When Sr2IrGe in Amm2 is calculated with GGA-PBEsol, the formation energy is -0.45 eV per atom.

When LaY3 in Pm-3m is calculated with PET-OMAD-S (machine-learned potential), the formation energy is 0.11 eV per atom.

When IrRh4Al5 in P4/m is calculated with MACE-MPA-0 (machine-learned potential), the formation energy is -1.08 eV per atom.

We ran r²SCAN on MgZn3STe3 in Pmm2 and found that its formation energy is -0.73 eV per atom.

We ran r2SCAN+D3(BJ)-ATM on InTaO4 in F-43m and found that its formation energy is -2.31 eV per atom.

We ran RPA@r2SCAN on CaS3 in Aea2 and found that its formation energy is -1.25 eV per atom.

When InBiO4 in P2/c is calculated with HSE06, the formation energy is -1.09 eV per atom.

When InB2AsSb2 in P3m1 is calculated with GGA-PBEsol, the formation energy is 0.28 eV per atom.

We ran revTPSS on YAg4Al in F-43m (remark: doubtful: it includes the strain energy of another functional's geometry) and found that its formation energy is -0.17 eV per atom.

When Al5N4P in Imm2 is calculated with PET-OMAD-S (machine-learned potential), the formation energy is -1.15 eV per atom.

When MgHg3O4 in Pmmm is calculated with GGA-PBEsol, the formation energy is -0.80 eV per atom.

When AuCrO2 in R-3m is calculated with r²SCAN (remark: not the ground state), the formation energy is -1.59 eV per atom.

We ran MACE-MPA-0 (machine-learned potential) on BaZnGe3 in I4mm and found that its formation energy is -0.32 eV per atom.

When Ca2CdTeO6 in R3 is calculated with HSE06, the formation energy is -1.98 eV per atom.

When ErWO4 in Cmmm is calculated with GGA-PBEsol, the formation energy is -2.62 eV per atom.

We ran RPA@r2SCAN on NiAu2 in I4/mmm and found that its formation energy is 0.06 eV per atom.